{"formula": "α-cristobalite SiO₂(101) with a single-silanol surface concentration of 4.9 × 10¹⁴ cm⁻²", "case": "reaction O-Si(SiCl3)Cl2* + H2O → O-SiCl2(OH)* + SiHCl3 (co-reactant's ligand exchange; following O-H* + Si2Cl6 → O-Si(SiCl3)Cl2* + HCl; the grafted Si is bonded to one O of the surface; SiCl3 = trichlorosilyl), in-plane supercell area of 1.63 nm²", "xc": "HSE06-D3(BJ)//r2SCAN+rVV10", "remark": "not checked against measurements", "adsorption energy E_ads of the reactant (negative = exothermic) [eV]": -0.68, "overall reaction energy at the most favourable site found (isolated reactants → isolated products) [eV]": -1.03}
{"formula": "Ge(100)-(2×1), with one H on each dimer atom", "case": "reaction Ge-H* + AlCl3 → Ge-Cl* + AlHCl2 (ligand's swap with surface hydrogen), 1.28 nm² cell", "xc": "r2SCAN+rVV10", "remark": "not checked against measurements", "E_ads before reaction (negative = bound) [eV]": -0.87, "overall reaction energy, from separated reactants to separated products [eV]": 0.74, "pre-desorption reaction energy, from separated reactants to adsorbed products [eV]": -0.33, "E_des of the gaseous product [eV]": 1.07}